DFT results

Calculations on diffusion of the pair of substitutional S and a vacancy on Si sites along the (110) twin boundary in MnP-type NiSi with DFT (PBEsol) (remark: not checked against measurements) yield a defect segregation energy with respect to bulk NiSi (negative = bound) of -0.92 eV.